Computed values

At the DFT-r2SCAN level, Fe5Co2 [I4/mmm] shows a density of states at the Fermi level of 0.35 per eV per atom.
At the DFT-r2SCAN level, Ca₈Ir₂Ga [C2/m, #12] shows a density of states at the Fermi level of 0.82 per eV per atom.
According to DFT-r2SCAN, ZrVP [P4/nmm, #129] has a density of states at the Fermi level of 0.60 per eV per atom.
According to DFT-r2SCAN, Cu3S2Cl2 [P2/m] has a density of states at the Fermi level of 0.34 per eV per atom.
According to r²SCAN+rVV10, Ba5Al4Bi5 [P4nc] has a density of states at the Fermi level of 0.55 per eV per atom.
According to DFT-r2SCAN, ScPt [Cmcm, #63] has a density of states at the Fermi level of 0.53 per eV per atom.
According to DFT-r2SCAN, Mg3Cu4Al7 [C2/m] has a density of states at the Fermi level of 0.26 per eV per atom.
According to DFT-r2SCAN, V5Cr4Ir [P4/mmm] has a density of states at the Fermi level of 0.64 per eV per atom.
At the DFT-r2SCAN level, CaMg₉Zn₂ [I4₁/amd, #141] shows a density of states at the Fermi level of 0.33 per eV per atom.
According to DFT-r2SCAN, Ca2CoZnN [P4/mmm] has a density of states at the Fermi level of 0.51 per eV per atom.
According to r²SCAN+rVV10, PdAsSe₄ [P2/m, #10] has a density of states at the Fermi level of 0.43 per eV per atom.
According to DFT-r2SCAN, ScAgAl [P-62m, #189] has a density of states at the Fermi level of 0.33 per eV per atom.